Relaxed structures from a DFT study of Mo on Al's site near the interface of amorphous Al2O3 on monolayer MoS2

They can include metastable forms and reference structures, such as a clean host or a free molecule. Learned potentials proposed many of the starting structures, and made any amorphous part.

A periodic cell (Al59H8Mo17O94S32, net moment 1 μB), relaxed in r2SCAN+rVV10:
210
Lattice="12.6898 0 0 0 10.9897 0 0 0 19.6064" pbc="T T T"
S 3.743 7.044 1.54
S 0.558 7.054 1.54
S 0.531 1.565 1.635
S 3.732 1.56 1.554
S 6.903 1.56 1.558
S 10.071 1.562 1.569
S 2.139 4.31 1.567
S 5.32 4.302 1.553
S 8.49 4.307 1.556
S 11.664 4.309 1.556
S 6.907 7.052 1.56
S 10.066 7.06 1.557
S 2.147 9.798 1.555
S 5.327 9.801 1.555
S 8.486 9.801 1.56
S 11.629 9.798 1.577
Mo 2.153 0.642 3.115
Mo 5.315 0.641 3.111
Mo 8.481 0.64 3.115
Mo 11.639 0.629 3.136
Mo 0.554 3.415 3.139
Mo 3.731 3.392 3.111
Mo 6.904 3.394 3.114
Mo 10.074 3.405 3.117
Mo 2.146 6.145 3.1
Mo 5.319 6.129 3.108
Mo 8.487 6.133 3.112
Mo 11.664 6.145 3.1
Mo 0.541 8.876 3.1
Mo 3.746 8.87 3.095
Mo 6.906 8.884 3.115
Mo 10.063 8.885 3.125
S 2.146 9.77 4.624
S 0.555 1.559 4.679
S 3.733 1.556 4.66
S 6.898 1.56 4.67
S 10.066 1.572 4.666
S 2.155 4.329 4.669
S 5.317 4.302 4.667
S 8.488 4.308 4.675
S 11.658 4.34 4.661
S 3.736 7.049 4.659
S 0.562 7.053 4.658
S 6.901 7.051 4.667
S 10.078 7.051 4.662
S 5.314 9.797 4.664
S 8.482 9.801 4.68
S 11.661 9.786 4.679
H 1.689 10.767 6.58
H 8.445 7.162 6.714
H 9.022 1.106 6.796
H 3.068 2.316 7.101
O 11.246 3.376 7.442
O 2.22 2.618 7.474
O 2.08 10.926 7.451
O 9.261 1.137 7.734
O 5.056 2.147 7.745
O 11.643 6.44 7.707
O 8.579 7.013 7.662
O 10.514 9.1 7.749
O 0.671 8.81 7.761
O 12.224 0.628 7.947
O 6.675 4.796 7.982
O 3.929 4.904 8.05
Al 10.919 1.853 8.101
O 1.049 5.232 8.057
Al 11.982 4.736 8.188
Al 0.736 7.044 8.227
O 2.69 7.509 8.166
Al 10.284 7.471 8.227
Al 11.981 9.828 8.224
Al 5.354 3.769 8.339
Al 2.398 9.293 8.299
O 6.69 10.604 8.299
Al 5.166 0.571 8.408
Al 1.27 1.294 8.393
Al 2.335 4.13 8.449
Al 7.146 6.329 8.524
O 5.672 7.431 8.474
O 4.209 9.998 8.543
Al 4.071 6.572 8.68
Al 8.119 0.449 8.971
Al 5.759 9.084 9.224
O 0.595 2.65 9.389
O 2.424 0.991 9.796
O 10.611 1.958 9.91
O 11.641 4.624 9.941
O 10.223 7.082 9.926
O 0.266 7.26 9.946
O 7.481 1.805 9.961
O 12.067 9.889 10.019
O 2.778 3.839 10.135
O 2.119 9.48 10.082
O 5.045 0.693 10.226
O 5.314 3.621 10.16
O 7.598 6.441 10.215
O 9.313 10.827 10.155
O 3.888 6.296 10.476
O 6.996 9.298 10.509
Al 3.482 10.659 10.482
Al 1.925 2.433 10.723
Al 11.991 2.982 10.713
Al 11.13 0.159 10.813
Al 11.672 6.22 10.771
O 4.633 8.825 10.755
Al 5.941 2.101 10.858
Al 0.599 8.775 10.867
Al 4.064 4.615 11.142
Mo 9.02 2.546 11.174
O 8.05 4.06 11.335
Al 9.074 7.016 11.318
O 12.484 1.149 11.436
Al 8.378 9.992 11.395
Al 6.974 5.437 11.514
Al 3.49 7.68 11.562
O 0.677 3.291 11.857
Al 5.803 9.828 11.875
O 9.311 8.652 11.989
O 0.149 5.831 12.145
O 10.372 6.033 12.101
O 1.844 8.02 12.122
O 10.732 3.188 12.159
O 7.159 0.026 12.257
O 2.637 1.821 12.317
O 5.513 4.923 12.327
O 12.135 8.526 12.336
O 4.079 10.522 12.275
O 10.435 10.839 12.486
O 5.879 2.336 12.624
O 2.934 4.551 12.639
O 7.858 6.47 12.643
Al 0.727 1.678 12.887
O 8.745 1.867 12.958
Al 0.999 4.564 13.071
Al 10.683 4.675 13.13
Al 0.531 7.261 13.124
O 4.053 7.198 13.242
Al 10.667 9.14 13.182
O 6.262 8.873 13.307
Al 3.148 0.063 13.632
Al 10.313 1.238 13.593
Al 7.056 1.29 13.627
O 1.372 0.14 13.695
Al 3.116 2.86 13.735
Al 5.901 3.874 13.84
Al 3.375 5.725 14.034
O 11.989 1.616 14.097
O 1.408 3.035 14.221
O 1.556 5.931 14.231
Al 8.046 5.908 14.245
O 12.073 4.465 14.264
O 9.361 4.705 14.311
Al 4.846 8.422 14.251
O 3.73 1.404 14.65
O 4.232 4.031 14.604
O 12.184 7.309 14.64
O 9.434 8.665 14.565
O 6.886 2.705 14.809
O 6.529 5.307 14.802
O 3.604 9.644 14.777
O 11.61 9.883 14.809
O 6.808 0.007 14.874
Al 7.381 9.257 14.857
Al 0.223 0.066 15.022
O 9.661 0.617 15.094
Al 12.536 2.937 15.383
Al 12.677 5.767 15.608
O 5.932 8.388 15.625
O 3.729 6.168 15.746
O 8.339 6.693 15.827
Al 9.972 7.327 15.893
Al 12.52 8.464 15.994
O 1.101 9.713 16.048
Al 10.004 9.966 15.968
Al 9.783 4.451 16.056
O 0.464 1.381 16.238
O 10.726 2.955 16.207
O 10.877 5.825 16.285
Al 4.031 1.527 16.397
Al 2.832 9.681 16.371
O 8.227 9.767 16.445
O 0.538 4.247 16.511
Al 4.168 4.563 16.524
Al 9.773 1.528 16.609
Al 6.929 2.857 16.612
Al 7.001 0.138 16.709
Al 6.949 5.587 16.669
O 0.904 7.078 16.687
O 3.219 3.04 16.799
O 10.891 8.519 16.779
O 5.68 1.444 16.913
O 8.226 4.25 16.853
O 5.774 4.187 17.036
Al 2.615 6.791 17.017
O 8.107 1.557 17.141
O 2.951 0.291 17.16
O 10.568 0.146 17.346
Al 5.465 8.212 17.297
O 3.552 8.327 17.293
Al 1.851 3.857 17.588
Al 1.31 0.87 17.671
O 6.165 6.735 17.731
O 5.93 9.906 17.79
O 2.855 5.265 17.87
H 11.308 10.957 17.964
O 0.281 10.804 18.546
O 1.416 2.442 18.573
H 5.514 10.314 18.56
H 0.501 10.258 19.302
H 0.967 2.406 19.442

A periodic cell (Al59H8Mo17O94S32, charge +1), relaxed in r2SCAN+rVV10:
210
Lattice="12.6898 0 0 0 10.9897 0 0 0 19.6064" pbc="T T T"
S 3.54 1.728 1.501
S 6.704 1.728 1.498
S 9.871 1.727 1.508
S 1.937 4.472 1.511
S 5.119 4.473 1.499
S 8.287 4.476 1.495
S 11.465 4.475 1.493
S 0.361 7.224 1.478
S 3.545 7.214 1.494
S 6.702 7.224 1.508
S 9.865 7.231 1.494
S 1.967 9.963 1.515
S 5.127 9.967 1.509
S 8.284 9.968 1.504
S 11.43 9.972 1.512
S 0.329 1.735 1.573
Mo 1.948 6.312 3.048
Mo 11.465 6.313 3.037
Mo 0.344 9.049 3.042
Mo 1.953 0.817 3.061
Mo 5.122 0.813 3.06
Mo 8.282 0.809 3.06
Mo 11.448 0.802 3.079
Mo 0.352 3.579 3.085
Mo 3.534 3.558 3.061
Mo 6.704 3.558 3.058
Mo 9.876 3.571 3.056
Mo 5.12 6.298 3.062
Mo 8.289 6.303 3.054
Mo 3.547 9.039 3.058
Mo 6.709 9.054 3.07
Mo 9.867 9.057 3.068
S 0.359 1.731 4.631
S 3.54 1.723 4.61
S 6.702 1.729 4.622
S 9.865 1.74 4.609
S 1.952 4.492 4.622
S 5.12 4.467 4.622
S 8.29 4.475 4.619
S 11.452 4.509 4.607
S 0.358 7.224 4.602
S 3.532 7.213 4.619
S 6.706 7.217 4.622
S 9.883 7.22 4.605
S 1.936 9.949 4.573
S 5.119 9.971 4.625
S 8.289 9.972 4.633
S 11.462 9.959 4.625
H 1.952 10.638 6.596
H 8.427 7.102 6.696
H 9.11 1.527 6.9
H 3.26 2.367 7.25
O 11.421 3.445 7.34
O 2.308 2.65 7.351
O 2.327 10.914 7.447
O 8.575 7.002 7.647
O 10.618 9.162 7.622
O 11.692 6.567 7.664
O 12.424 0.634 7.787
O 9.48 1.42 7.784
O 4.889 2.124 7.776
O 0.822 8.886 7.824
O 1.102 5.326 8.018
Al 11.201 1.926 8.094
O 6.674 4.729 8.068
O 3.89 4.844 8.072
Al 12.033 4.867 8.071
Al 1.398 1.323 8.232
Al 10.295 7.568 8.158
Al 12.08 9.866 8.178
O 6.946 0.247 8.259
Al 0.832 7.13 8.278
O 2.745 7.553 8.338
Al 5.303 3.72 8.363
Al 5.259 0.554 8.463
Al 2.248 4.078 8.465
Al 7.146 6.293 8.538
O 5.624 7.303 8.483
Al 2.586 9.37 8.464
O 4.465 9.882 8.514
Al 4.041 6.47 8.732
Al 8.357 0.801 9.047
O 0.645 2.775 9.235
Al 5.623 8.831 9.417
O 2.452 1.104 9.662
O 11.653 4.784 9.822
O 11.017 1.824 9.862
O 10.178 7.18 9.859
O 0.318 7.296 9.995
O 12.091 9.858 9.962
O 9.409 10.873 10.126
O 5.299 3.53 10.184
O 2.721 3.823 10.158
O 7.479 6.686 10.234
O 5.01 0.709 10.306
O 2.256 9.638 10.255
O 7.711 1.945 10.365
O 6.944 9.442 10.414
Al 11.936 3.186 10.547
O 3.881 6.186 10.524
Al 1.789 2.413 10.653
Al 11.619 6.356 10.707
Al 11.273 0.225 10.772
Al 3.319 0.115 10.851
Al 5.962 2.059 10.916
Al 0.65 8.851 10.894
O 4.768 8.555 10.962
Al 4.053 4.507 11.14
O 8.059 4.457 11.065
Al 9.022 7.106 11.266
Al 8.375 10.071 11.273
O 0.175 0.811 11.426
Al 6.847 5.676 11.552
Al 3.502 7.552 11.638
Mo 8.771 2.974 11.677
O 0.574 3.184 11.817
O 10.638 3.434 11.935
Al 5.835 9.76 11.922
O 9.246 8.722 11.95
O 2.719 1.687 12.144
O 10.341 6.192 12.055
O 1.849 7.908 12.144
O 12.665 5.676 12.226
O 5.515 4.878 12.34
O 12.143 8.433 12.321
O 7.191 10.971 12.315
O 4.15 10.46 12.377
O 10.588 10.781 12.466
O 2.95 4.39 12.642
O 5.963 2.299 12.666
O 7.85 6.547 12.68
Al 0.81 1.504 12.876
Al 10.934 4.877 13.043
Al 1.033 4.406 13.069
Al 0.526 7.158 13.107
Al 10.652 9.068 13.101
O 8.839 1.787 13.174
O 4.074 7.059 13.302
O 6.309 8.797 13.352
Al 10.369 1.004 13.686
Al 7.098 1.183 13.717
Al 3.217 2.699 13.669
O 1.518 0.025 13.777
Al 5.99 3.804 13.846
Al 3.268 10.806 13.818
O 12.038 1.508 14.053
O 1.491 2.846 14.134
Al 3.411 5.568 14.05
O 9.525 4.723 14.203
O 1.592 5.793 14.196
Al 8.141 5.857 14.217
O 12.159 4.314 14.266
Al 4.949 8.226 14.3
O 3.832 1.273 14.649
O 4.295 3.906 14.587
O 9.523 8.554 14.552
O 12.227 7.17 14.651
O 6.636 5.216 14.791
O 6.888 2.59 14.865
Al 7.463 9.138 14.879
O 3.71 9.442 14.893
O 11.717 9.758 14.866
O 6.875 10.875 14.941
Al 0.327 10.911 15.057
O 9.741 0.423 15.181
Al 12.587 2.797 15.354
Al 0.084 5.629 15.612
O 6.043 8.213 15.66
O 3.784 6.024 15.761
O 8.452 6.572 15.828
Al 10.098 7.177 15.861
Al 9.876 4.322 15.963
Al 12.596 8.343 15.994
Al 10.085 9.809 16.035
O 1.196 9.581 16.127
O 0.528 1.262 16.23
O 10.789 2.807 16.163
O 10.982 5.668 16.283
Al 4.129 1.402 16.41
O 0.642 4.096 16.475
Al 4.262 4.428 16.525
Al 2.923 9.517 16.478
O 8.301 9.616 16.486
Al 7.008 2.731 16.646
Al 9.853 1.391 16.66
Al 7.069 5.467 16.659
O 0.996 6.944 16.675
Al 7.087 -0.001 16.766
O 3.312 2.909 16.798
O 8.331 4.112 16.789
O 10.976 8.363 16.803
O 5.758 1.309 16.976
O 5.869 4.079 17.045
Al 2.699 6.645 17.049
O 3.036 0.168 17.18
O 8.184 1.432 17.184
Al 5.586 8.058 17.338
O 10.626 0.01 17.431
O 3.652 8.162 17.375
Al 1.938 3.723 17.572
Al 1.386 0.754 17.66
O 6.303 6.59 17.769
O 6.01 9.763 17.83
O 2.935 5.123 17.899
H 11.396 10.848 18.018
O 1.498 2.321 18.564
H 5.532 10.189 18.553
O 0.336 10.758 18.594
H 0.59 10.049 19.187
H 0.94 2.309 19.371

A periodic cell (Al59H8Mo17O94S32, charge +1), relaxed in r2SCAN+rVV10:
210
Lattice="12.6898 0 0 0 10.9897 0 0 0 19.6064" pbc="T T T"
S 3.737 1.571 1.538
S 6.909 1.571 1.543
S 5.326 4.314 1.538
S 8.495 4.318 1.542
S 11.67 4.318 1.541
S 0.562 7.066 1.522
S 3.748 7.057 1.525
S 6.911 7.064 1.545
S 10.071 7.071 1.541
S 2.156 9.81 1.536
S 5.33 9.812 1.541
S 8.492 9.812 1.545
S 0.536 1.577 1.615
S 10.077 1.571 1.552
S 2.143 4.318 1.551
S 11.635 9.811 1.558
Mo 11.652 0.644 3.121
Mo 2.155 0.654 3.099
Mo 5.322 0.654 3.099
Mo 8.488 0.652 3.103
Mo 0.56 3.421 3.128
Mo 3.739 3.402 3.098
Mo 6.91 3.402 3.102
Mo 10.083 3.414 3.105
Mo 5.323 6.143 3.097
Mo 8.494 6.145 3.1
Mo 2.154 6.159 3.085
Mo 11.669 6.155 3.086
Mo 0.552 8.892 3.083
Mo 3.747 8.884 3.086
Mo 6.911 8.897 3.103
Mo 10.072 8.896 3.113
S 0.567 7.068 4.646
S 2.15 9.786 4.615
S 0.562 1.57 4.672
S 3.736 1.566 4.651
S 6.903 1.571 4.663
S 10.076 1.582 4.655
S 2.16 4.343 4.656
S 5.322 4.313 4.66
S 8.494 4.319 4.667
S 11.663 4.349 4.655
S 3.738 7.062 4.651
S 6.906 7.062 4.658
S 10.085 7.061 4.654
S 5.318 9.81 4.656
S 8.488 9.811 4.672
S 11.669 9.799 4.668
H 1.676 10.704 6.607
H 8.448 7.235 6.749
H 8.967 1.154 6.792
H 3.088 2.336 7.153
O 2.206 2.694 7.388
O 11.213 3.424 7.416
O 2.075 10.978 7.443
O 9.232 1.173 7.721
O 11.666 6.469 7.722
O 8.6 7.02 7.679
O 10.547 9.105 7.702
O 4.998 2.138 7.751
O 0.724 8.868 7.808
O 12.185 0.661 7.896
O 6.724 4.76 8.042
O 3.988 4.945 8.007
O 1.067 5.283 8.007
Al 10.886 1.899 8.094
Al 12.003 4.753 8.189
Al 10.308 7.494 8.237
Al 11.994 9.855 8.215
Al 1.21 1.373 8.289
Al 2.383 4.211 8.347
Al 0.776 7.096 8.258
O 2.7 7.557 8.295
O 6.663 10.655 8.313
Al 5.088 0.543 8.422
Al 5.372 3.748 8.352
Al 2.47 9.386 8.413
O 4.256 9.925 8.405
Al 7.165 6.324 8.537
O 5.702 7.414 8.46
Al 4.101 6.597 8.706
Al 8.098 0.47 8.962
Al 5.723 9.078 9.224
O 0.483 2.709 9.302
O 2.377 1.158 9.652
O 10.549 1.976 9.897
O 11.626 4.653 9.94
O 10.245 7.116 9.939
O 7.459 1.798 9.968
O 0.294 7.298 9.968
O 12.046 9.896 10.006
O 2.735 3.925 10.05
O 9.299 10.823 10.127
O 5.291 3.565 10.168
O 7.612 6.471 10.233
O 2.137 9.695 10.197
O 4.925 0.701 10.252
O 3.931 6.257 10.485
O 7.003 9.302 10.476
Al 1.825 2.555 10.595
Al 11.921 2.986 10.68
Al 3.251 0.106 10.799
Al 11.081 0.163 10.778
Al 11.694 6.244 10.769
O 4.706 8.704 10.778
Al 5.93 2.043 10.88
Al 0.62 8.832 10.876
Al 4.064 4.578 11.106
Mo 8.957 2.698 11.158
O 7.997 4.118 11.316
Al 9.098 7.029 11.322
O 12.462 1.145 11.371
Al 8.36 10 11.371
Al 6.912 5.559 11.546
Al 3.528 7.651 11.565
O 0.647 3.28 11.803
Al 5.782 9.761 11.853
O 9.304 8.665 11.988
O 2.642 1.725 12.093
O 0.172 5.81 12.131
O 10.382 6.004 12.092
O 1.879 8.011 12.111
O 7.109 0.013 12.228
O 10.696 3.116 12.182
O 5.515 4.906 12.331
O 12.154 8.519 12.328
O 4.074 10.467 12.34
O 10.44 10.841 12.468
O 5.819 2.311 12.641
O 2.963 4.443 12.595
O 7.887 6.473 12.67
Al 0.738 1.619 12.808
O 8.726 1.875 12.942
Al 1.024 4.517 13.036
Al 10.715 4.648 13.122
Al 0.565 7.244 13.089
O 4.071 7.118 13.24
Al 10.678 9.147 13.157
O 6.273 8.827 13.307
Al 10.308 1.269 13.546
O 1.412 0.079 13.649
Al 7.07 1.259 13.6
Al 3.173 2.748 13.621
Al 5.917 3.838 13.833
Al 3.171 10.847 13.757
Al 3.408 5.632 14.015
O 12.024 1.557 14.055
O 1.459 2.93 14.113
O 12.119 4.405 14.223
O 1.603 5.846 14.208
O 9.392 4.676 14.299
Al 8.076 5.873 14.261
Al 4.9 8.291 14.268
O 3.73 1.306 14.61
O 4.241 3.949 14.577
O 12.258 7.265 14.617
O 9.475 8.617 14.556
O 6.901 2.67 14.795
O 6.551 5.274 14.8
Al 7.41 9.22 14.837
O 3.631 9.489 14.846
O 11.653 9.835 14.79
O 6.838 10.956 14.856
Al 0.242 0.04 14.979
O 9.702 0.581 15.056
Al 12.576 2.881 15.327
Al 0.049 5.723 15.57
O 5.994 8.308 15.631
O 3.779 6.103 15.73
O 8.381 6.64 15.844
Al 10.009 7.289 15.889
Al 10.042 9.93 15.938
Al 9.824 4.415 16.042
Al 12.559 8.425 15.962
O 1.128 9.693 16.077
O 0.512 1.343 16.196
O 10.766 2.915 16.171
O 10.931 5.786 16.251
Al 4.062 1.461 16.361
O 0.592 4.188 16.449
Al 2.856 9.587 16.435
O 8.266 9.729 16.425
Al 4.204 4.487 16.496
Al 9.803 1.492 16.567
Al 6.963 2.811 16.592
Al 7.041 0.095 16.684
Al 6.987 5.539 16.678
O 0.964 7.037 16.665
O 3.255 2.966 16.773
O 8.266 4.201 16.842
O 10.939 8.481 16.765
O 5.708 1.391 16.89
O 5.807 4.138 17.03
Al 2.667 6.715 17.005
O 8.14 1.515 17.119
O 2.995 0.225 17.159
O 10.603 0.116 17.316
O 3.599 8.244 17.342
Al 5.524 8.153 17.307
Al 1.883 3.786 17.541
Al 1.341 0.808 17.629
O 6.224 6.683 17.764
O 5.968 9.861 17.775
O 2.888 5.187 17.852
H 11.336 10.938 17.941
O 1.438 2.385 18.537
H 5.491 10.306 18.486
O 0.314 10.831 18.611
H 0.533 10.018 19.065
H 0.954 2.355 19.384

A periodic cell (Al59H8Mo17O94S32, charge +1), relaxed in r2SCAN+rVV10:
210
Lattice="12.6898 0 0 0 10.9897 0 0 0 19.6064" pbc="T T T"
S 3.83 1.485 1.542
S 7.004 1.484 1.544
S 5.42 4.226 1.54
S 8.592 4.23 1.543
S 11.77 4.232 1.545
S 0.66 6.98 1.53
S 3.841 6.971 1.527
S 7.007 6.976 1.543
S 10.17 6.985 1.542
S 2.248 9.725 1.538
S 5.423 9.726 1.542
S 8.589 9.726 1.544
S 0.637 1.49 1.622
S 10.177 1.485 1.554
S 2.242 4.234 1.56
S 11.736 9.723 1.562
Mo 2.252 0.566 3.107
Mo 5.417 0.568 3.102
Mo 8.585 0.565 3.103
Mo 11.751 0.558 3.124
Mo 0.658 3.335 3.135
Mo 3.835 3.316 3.105
Mo 7.006 3.316 3.104
Mo 10.18 3.327 3.106
Mo 2.251 6.072 3.094
Mo 5.419 6.056 3.096
Mo 8.591 6.059 3.1
Mo 11.766 6.07 3.091
Mo 0.65 8.806 3.091
Mo 3.842 8.798 3.087
Mo 7.007 8.811 3.1
Mo 10.168 8.81 3.114
S 2.25 9.696 4.625
S 0.657 1.483 4.677
S 3.832 1.479 4.657
S 7 1.485 4.663
S 10.172 1.495 4.656
S 5.42 4.229 4.661
S 8.591 4.233 4.667
S 2.258 4.255 4.666
S 11.759 4.263 4.658
S 0.662 6.981 4.653
S 3.839 6.976 4.654
S 7.001 6.977 4.653
S 10.178 6.976 4.655
S 5.415 9.722 4.657
S 8.583 9.725 4.671
S 11.763 9.713 4.671
H 1.597 10.755 6.591
H 8.419 7.223 6.712
H 9.012 1.113 6.768
H 3.116 2.305 7.171
O 11.235 3.373 7.415
O 2.06 10.925 7.421
O 2.234 2.614 7.459
O 8.571 7.025 7.646
O 9.258 1.14 7.702
O 5.034 2.153 7.725
O 11.635 6.429 7.684
O 0.662 8.809 7.732
O 10.52 9.089 7.69
O 12.216 0.63 7.914
O 6.675 4.8 7.989
O 3.931 4.903 8.039
O 1.044 5.228 8.031
Al 10.909 1.855 8.097
O 2.682 7.507 8.145
Al 11.978 4.726 8.175
Al 0.729 7.042 8.21
Al 10.283 7.472 8.206
Al 11.97 9.83 8.204
Al 5.355 3.765 8.349
Al 2.389 9.294 8.279
O 6.68 10.612 8.268
Al 5.158 0.576 8.397
Al 1.261 1.296 8.378
Al 2.333 4.13 8.432
O 5.66 7.442 8.445
Al 7.134 6.346 8.507
O 4.195 10.005 8.51
Al 4.064 6.575 8.666
Al 8.116 0.453 8.941
Al 5.745 9.095 9.205
O 0.576 2.651 9.365
O 2.415 0.997 9.775
O 7.484 1.803 9.925
O 10.581 1.95 9.9
O 11.627 4.615 9.924
O 10.215 7.09 9.904
O 0.248 7.263 9.922
O 12.043 9.899 9.993
O 2.769 3.836 10.117
O 2.097 9.487 10.054
O 9.301 10.8 10.102
O 5.038 0.681 10.213
O 5.32 3.598 10.164
O 7.572 6.495 10.202
O 3.894 6.294 10.461
O 6.975 9.315 10.493
Al 3.462 10.659 10.467
Al 1.904 2.436 10.707
Al 11.965 2.967 10.693
Al 11.658 6.214 10.747
O 4.609 8.835 10.728
Al 11.091 0.173 10.782
Al 0.575 8.785 10.842
Al 5.96 2.065 10.868
Mo 8.968 2.717 11.132
Al 4.052 4.604 11.127
O 8.006 4.141 11.251
Al 9.073 7.04 11.298
O 12.464 1.153 11.413
Al 8.364 10.02 11.373
Al 6.897 5.556 11.511
Al 3.473 7.687 11.54
O 0.649 3.299 11.835
Al 5.784 9.856 11.848
O 9.295 8.671 11.97
O 0.125 5.841 12.124
O 10.339 5.994 12.056
O 1.825 8.025 12.092
O 7.134 0.065 12.219
O 10.689 3.133 12.175
O 2.611 1.826 12.301
O 5.491 4.946 12.317
O 12.111 8.541 12.311
O 4.054 10.527 12.257
O 10.392 10.875 12.457
O 5.851 2.362 12.622
O 2.919 4.557 12.618
O 7.854 6.49 12.634
Al 0.707 1.683 12.868
O 8.71 1.943 12.935
Al 0.984 4.574 13.048
Al 10.667 4.668 13.122
Al 0.511 7.275 13.096
O 4.038 7.211 13.219
Al 10.65 9.18 13.157
O 6.245 8.898 13.28
Al 10.281 1.316 13.537
Al 3.125 0.079 13.611
Al 7.064 1.327 13.6
O 1.351 0.148 13.687
Al 3.099 2.872 13.716
Al 5.882 3.89 13.835
Al 3.356 5.74 14.014
O 11.975 1.628 14.081
O 1.392 3.053 14.201
O 12.056 4.477 14.24
O 1.538 5.944 14.206
Al 8.029 5.932 14.242
Al 4.827 8.444 14.223
O 9.341 4.729 14.296
O 9.419 8.69 14.544
O 3.71 1.417 14.632
O 4.212 4.049 14.589
O 12.17 7.326 14.613
O 6.796 0.036 14.844
O 6.87 2.734 14.802
O 6.508 5.335 14.788
Al 7.362 9.286 14.83
O 3.573 9.653 14.756
O 11.603 9.896 14.782
Al 0.189 0.106 15.005
O 9.653 0.645 15.049
Al 12.519 2.96 15.359
Al 12.662 5.792 15.584
O 5.916 8.404 15.595
O 3.711 6.187 15.728
O 8.321 6.72 15.818
Al 9.954 7.357 15.878
Al 9.985 9.995 15.93
Al 9.766 4.48 16.044
Al 12.498 8.494 15.953
O 1.064 9.763 16.09
O 0.448 1.415 16.223
O 10.71 2.986 16.184
O 10.861 5.855 16.264
Al 2.811 9.701 16.349
Al 4.018 1.548 16.375
O 8.211 9.796 16.421
O 0.518 4.274 16.486
Al 4.153 4.582 16.502
Al 9.754 1.557 16.561
Al 6.915 2.887 16.599
Al 6.989 0.169 16.675
Al 6.93 5.619 16.66
O 0.89 7.112 16.66
O 3.206 3.059 16.783
O 8.21 4.282 16.846
O 10.878 8.551 16.759
O 5.665 1.471 16.902
O 5.756 4.219 17.029
Al 2.598 6.811 16.992
O 2.945 0.308 17.149
O 8.095 1.585 17.116
O 10.558 0.181 17.307
Al 5.448 8.24 17.268
O 3.533 8.35 17.278
Al 1.295 0.877 17.641
Al 1.831 3.875 17.553
O 6.154 6.772 17.728
O 5.908 9.941 17.755
H 11.283 0.019 17.939
O 2.827 5.287 17.856
H 5.397 10.401 18.43
O 1.393 2.461 18.544
O 0.291 10.895 18.646
H 0.48 10.005 18.944
H 0.942 2.432 19.406
